Calculated properties

[HSE06, on the structure from r²SCAN+rVV10] SnS2 (stannic sulfide) (space group Fd-3m, No. 227): HSE06 electronic dielectric constant = 6.27 [expt.: SnS2 (P-3m1): electronic permittivity = 7.6 (in the basal plane, infrared reflectivity)]
[hybrid DFT (HSE06)] RbPbTiTaS6 (space group P21/m, No. 11): theoretical E_g (direct) = 1.17 eV
[hybrid DFT (HSE06)] Al4GeO8 (space group P-4m2, No. 115): theoretical VBM–CBM gap = 5.75 eV
[r²SCAN+rVV10] Be2B3N7 (space group P-62m): density = 2.31 g/cm³, energy above the convex hull of competing phases = 202 meV per atom, cohesion energy = 5.88 eV per atom
[HSEsol] AgNiCoO4 (space group Pmn21): theoretical VBM–CBM gap = 1.70 eV
[PET-MAD, in a cluster expansion on structures that the potential relaxed and DFT didn't] Mg6GeSb (space group P4/nmm, No. 129), pair: Ge Sb (remark: or higher): temperature for complete loss of chemical long-range order from an MLIP cluster expansion (CE) = 4000 K
[DFT (r2SCAN)] Sn3Ge5Si2O20 (space group P2), (101) surface: surface energy = 1.34 J/m^2
[r²SCAN+rVV10] AgInS2 (silver indium disulfide) (space group P-4m2, No. 115), (001) face: surface energy = 0.41 J/m^2
[r²SCAN+rVV10] defect chalcopyrite mercury selenogallate: modulus of elasticity in shear = 22 GPa, elastic modulus (E) = 55 GPa
[DFT (r2SCAN)] MoAlP (space group Fdd2, No. 43): formation energy per atom = -0.41 eV per atom
[DFT (r2SCAN)] HfZrRuPtSb2 (201) surface (space group Pmm2, No. 25) (remark: may be polar): surface energy = 1.79 J/m^2
[r²SCAN+U] Ac2CuO4 (space group I4/mmm): largest atom-resolved magnetic moment = 0.54 Bohr magnetons, magnetization = 0.00 T, FM stabilisation energy against the most favourable competing order = -140 meV per magnetic atom
[r²SCAN+rVV10] Tl4BaTe7 (space group P4/mbm, No. 127): volume per atom = 33.3 Å3/atom
[DFT (r2SCAN)] Nb5BeSi2 (space group I4/mcm, No. 140): modulus of elasticity in shear = 124 GPa, elastic modulus (E) = 304 GPa
[HSEsol] MgIn4Se7 (space group C2, No. 5): total magnetic moment per atom = 0.00 Bohr magnetons per atom
[r²SCAN, for the best-conducting or the mean polarisation] La4Tl3 (space group I4/mmm) (remark: above a zero of ε1 at 0.57 eV that is too damped to count): energy of the first plasmon for the polarisation of highest conductivity or averaged over polarisations = 10.45 eV